DFT results

atomic Cl on the Si-terminated CoSi2(111) surface, 2.0 Cl atoms/nm², most stable site; r2SCAN+rVV10 on rescaled rev-vdW-DF2 geometries (remark: the same calculation in rev-vdW-DF2 missed its lab check on pure metals; the thin clean slab is slightly more stable with its upper planes slid); adsorption energy (Cl taken from gaseous HCl minus ½ H2, negative if exothermic): -1.00 eV
the reaction SiF3CH3* → SiF2CH3* + F* on Si-terminated tetragonal MoSi2(112) precovered with 14.5 F per nm², 1.24 nm² cell; rev-vdW-DF2 (remark: the layer has a lower arrangement that the search missed; the surface itself rearranges; counts from the reactant's rearranged layer; the top may be too high, as its layer is in a higher form than the reactant's; may include a further rebuilding of the surface); r(Si···F) of the scissile bond in the transition structure: 2.41 angstrom; transition-state imaginary-mode wavenumber with immobile slab atoms, sign dropped: 119 1/cm; net QTAIM charge on the adsorbate in the transition state: -0.23 e; ZPE correction to the forward barrier: -0.03 eV
IrF6 (Pnma); r2SCAN+rVV10//rev-vdW-DF2 (remark: not checked against measurements; open d shells are described poorly without a U); Gibbs free energy of formation at 200 °C from solid Ir and F2 gas at 1 bar (harmonic approximation): -1.320 eV/atom; Gibbs free energy of formation at 300 °C from solid Ir and F2 gas at 1 bar (harmonic approximation): -1.257 eV/atom; Gibbs free energy of formation at 400 °C from solid Ir and F2 gas at 1 bar (harmonic approximation): -1.195 eV/atom
ordered In0.75Al0.25As (P-43m, #215), interstitial W (W_i), an ordered alloy; hybrid DFT (HSE06) (remark: a lower state may be missing; a further charge may be stable; this method missed its lab check); most positive stable charge: 3 e; minimum stable charge state: 0.00 e
gas-phase dissociative electron attachment e⁻ + GeH3Et → GeH2Et + H⁻; r2SCAN-D4//ωB97X-D3(BJ) (remark: not checked against measurements); thermodynamic threshold energy at 0 K: 2.79 eV
decomposition of adsorbed CHCHCC to adsorbed CHCC and adsorbed CH on the Ru(10-15) surface; rev-vdW-DF2; breaking C–C bond length in the transition state: 2.48 angstrom; transition-state imaginary-mode wavenumber with immobile slab atoms, sign dropped: 203 1/cm; net QTAIM charge on the adsorbate in the transition state: -1.20 e; ZPE correction to the forward barrier: -0.10 eV
wurtzite GaN with Be on 2.08% of the cation sites and O on 2.08% of the anion sites, stress-free, one quasi-random Ga47BeN47O cell, lowest unconstrained path found for polarization reversal in 48 formula units; DFT-PBEsol (remark: not checked against measurements); switching barrier E_b: 111.6 meV per formula unit
Ni(Me-amd)2 adsorbed on Si-terminated NiSi2(111), Me-amd: N,N'-dimethylacetamidinate; RPBE//rev-vdW-DF2 (remark: the same calculation in rev-vdW-DF2 missed its lab check on binding energies); Gibbs adsorption energy within the harmonic approximation at 200 °C and 10 Pa: -0.12 eV; Gibbs adsorption energy within the harmonic approximation at 300 °C and 10 Pa: 0.23 eV; Gibbs adsorption energy within the harmonic approximation at 400 °C and 10 Pa: 0.58 eV
clean C54-TiSi2(001) surface, reaction MoCp2H2 → C10H11Mo* + H* (by C-H scission, with further changes of bonds; MoCp2H2 = bis(cyclopentadienyl)dihydridomolybdenum), 1.57 nm² cell; RPBE//r2SCAN+rVV10 (remark: r2SCAN+rVV10 missed its lab check on barriers; a higher saddle may lie on the way; the slab has a lower form); E_TS − E(separated reactants): 0.02 eV
diamond cubic silicon, substitutional Sb atom paired with interstitial Cl (Sb_Si–Cl_i), net spin 1 μB at charge +1 and 0 μB at charge 0, in a metastable form at charge 0; HISS (remark: one charge is never the lowest (negative U); the pair isn't bound at some charges; such values missed their lab check); structural relaxation energy of the q = +1 state from the atomic positions of the q = 0 state: 0.29 eV; structural relaxation energy of the q = 0 state from the atomic positions of the q = +1 state: 0.28 eV
amorphous Al2O3/amorphous InGa3Zn2O8 heterostructure, Ga atom (bonded to 4 O at 1.79 to 2.09 Å and 1 Cl at 2.52 Å; bonded to the added Cl; 0.5 Å into the amorphous InGa3Zn2O8 from the interface) at an O vacancy with added Cl (charge +1; 0.8 Å into the amorphous InGa3Zn2O8 from the interface) in a stack; r2SCAN ΔSCF on HSE06 geometries (remark: atoms' shifts narrowly missed their lab check; one small model of the interface); Ga 2p binding energy shift relative to the average inside the defect-free amorphous InGa3Zn2O8: 0.93 eV
180° domain boundary on (10-10) in wurtzite Ga0.917B0.083N, the zigzag inversion boundary IDB*, one random arrangement of 216 sites; r2SCAN+rVV10; mean Ga bond length in the bulk-like region of a domain: 1.940 angstrom; mean B bond length in the bulk-like region of a domain: 1.651 angstrom; average gallium bond length at the domain wall: 1.933 angstrom; average boron bond length at the domain wall: 1.640 angstrom
a-Si3N4 with an areal density of 4.3 per nm² for NH2 and 4.3 per nm² for NH, TiCl4 adsorbed on a full inhibitor layer of acetylacetone (enol) (bound by Hacac + NH2* → C5H7O2* + NH3; 3.4 per nm²), 1.16 nm² cell; r2SCAN+rVV10 (remark: one patch of a glass that a learned potential made; the slab has a lower form); d_min(Ti_molecule–O_inhibitor): 2.03 angstrom; h(Ti) of the precursor above the uppermost heavy atom of the unperturbed layer: 1.3 angstrom; net charge of the adsorbed molecule by Bader charge analysis: -0.14 e
alpha-alumina, Mg at the Al position paired with interstitial H (Mg_Al–H_i), charge +1, spin 1/2, about C1 symmetry, nucleus: Mg with 6 O at 1.89 to 2.22 Å, part of the defect, 3.34 Å from the atom with the most spin; DD-PBE0 on HSE06 geometries (remark: this charge is never the stable one; the isotropic part lacks core polarization); isotropic part of the ²⁵Mg hyperfine tensor: 0.07 MHz; anisotropic ²⁵Mg hyperfine coupling constant b (A∥ = a + 2b): -0.12 MHz
F at the Σ7 (321)[-111] symmetric tilt grain boundary in bcc Mo, interstitial, 5.38 solute atoms per nm²; LAK + Landauer transport (remark: the same calculation in r2SCAN missed its lab check on pure metals' clean boundaries; may not be converged); segregation-induced change in GB specific resistance: 0.375 fΩ m²; area-normalized resistance: 1.18 fΩ m²; mean electron reflection probability: 57.4 %; Landauer conductance per unit area: 0.4880 ×10¹⁵ S/m²
a-InZnO (In:Zn = 1:2), Zn atom (bonded to 4 O at 1.95 to 2.13 Å), defect-free, quenched sample 1; LAK on r2SCAN geometries (remark: such values missed their lab check; a learned potential made the glass); ⁶⁷Zn quadrupolar coupling constant C_Q: 23.2 MHz